DFT results

compound; symmetry; functional; real dielectric function ε1(633 nm); optical dielectric constant (imaginary part, 633 nm)
Al1 As1 N2 Ti4; P-6m2; r2SCAN; 4.7; 22
ErAuSn; P63mc; r2SCAN; 24; 28
Fe1 Ga1 Mn1 Ti1; F-43m; r2SCAN; 0.85; 20
Au2 Sn1 Tm2; P4_2/mnm; r2SCAN; 0.24; 23
Cu1 Ru3 Sc4; P4/mmm; r2SCAN; -1.7; 16
Cr4 Ga1 Mn1 S8; F-43m; r2SCAN; 9.4; 3.0
B4 Sc1 Ti1; P6/mmm; r2SCAN; 8.0; 15
Ge1 Mn1 Yb1; P-62m; r2SCAN; 9.7; 20